Calculated properties

| formula | space group | case | theory | remark | result |
|---|---|---|---|---|---|
| orthorhombic B4 Re1 U1 | Cmmm, no. 65 | niobium replacing uranium (NbU), 1 in every 4 substituted | LDA+SOC | - | density of states within about 0.4 eV of the Fermi energy 0.577 states/eV per atom |
| cubic Ba3 O1 Sc1 | Pm-3m, no. 221 | - | r2SCAN | - | cell volume per atom 35.0 Å³/atom |
| trigonal C8 Mo1 Si7 | P3m1, no. 156 | germanium replacing silicon (GeSi) (site 3 of 7), 14.3% Ge substitution | BEEF-vdW | - | density of states within about 0.4 eV of the Fermi energy 0.127 states/eV per atom |
| RuSn2 | I4/mcm | Ge substituting for Sn, 25% Ge | r2SCAN | - | lattice parameter a 6.252 Å; unit-cell edge length c 5.711 Å; ⟨d⟩ from the doped site to its 15 NNs 3.171 Å; ΔV<sub>atom</sub>/V<sub>atom</sub> -4.969 % |
| MgPd3Au3 | P63/m | Ag substituting for Pd, 1 in 12 | r2SCAN | - | ΔE<sub>sub</sub> 0.28 eV |
| orthorhombic Pd1 Ti5 | Cmmm, no. 65 | tungsten replacing titanium (WTi) (site 2 of 3), 1 in every 20 substituted | SevenNet-0 (machine-learned potential) | - | ΔE<sub>sub</sub> -0.23 eV |
| Eu1 Mg2 | - | (10-10) slab, thickness ≈ 11 Å, Sr substituted for the outermost Eu | BEEF-vdW | - | total magnetic moment per atom 1.26 μ_B/atom |
| γ2-Mn<sub>5</sub>Al<sub>8</sub> | - | magnesium replacing manganese (MgMn) (next to 6 Al and 6 Mn), 1 in every 10 substituted | HSE06 | - | density of states within about 0.4 eV of the Fermi energy 0.375 states/eV per atom; spin polarization P close to the Fermi level -24.56 %; maximum local spin moment 3.738 μ_B |
| tetragonal ordered Mg<sub>0.25</sub>Zn<sub>0.75</sub>O | I4/mmm, no. 139 | neutral oxygen-site vacancy (VO) (next to 2 Mg and 4 Zn), 40-atom host supercell, chemical potentials taken from the elemental phases | r2SCAN | - | defect formation enthalpy ΔH<sub>f</sub> 5.31 eV |
| orthorhombic ordered Ba<sub>0.75</sub>Sr<sub>0.25</sub>Se<sub>0.75</sub>Te<sub>0.25</sub> | Pmmm, no. 47 | - | PBEsol | - | formation energy per atom -1.96 eV per atom |
| NbNiSn | F-43m | (110) surface, 10.5 Å film | optB86b-vdW | doubtful: it includes the strain energy of another functional's geometry | surface formation energy 1.61 J/m^2 |
| CaCuAs | P-6m2 | (11-20) surface, 6.1 Å film | r2SCAN | - | average nearest-neighbour interatomic distance 2.509 Å; geometric slab thickness excluding atomic radii 4.370 Å; shortest interatomic distance 2.291 Å |
| marcasite-type osmium ditelluride | - | (0 1 0) slab, thickness t = 16.0 Å | HSE06 | - | ionization potential (IP) 5.01 eV |
| tetragonal Ca1 Co1 Ge2 Ni1 | I-4m2, no. 119 | neutral germanium self-interstitial (Ge<sub>i</sub>), 25-atom host supercell, chemical potentials taken from the elemental phases | r2SCAN | - | defect formation enthalpy ΔH<sub>f</sub> 3.19 eV |
| monoclinic Ga4 Ge1 N6 Zn1 | Cm, no. 8 | boron replacing gallium (BGa) (site 1 of 2), 1 in every 12 substituted | QSGW | - | computed maximum gap around the Fermi energy 3.253 eV; computed HOMO-LUMO energy gap ΔE<sub>HL</sub> 3.253 eV |
| HfCu2In | - | (110) film, about 9 Å thick, with Ni for the outermost Cu | r2SCAN | - | work function Φ 4.18 eV |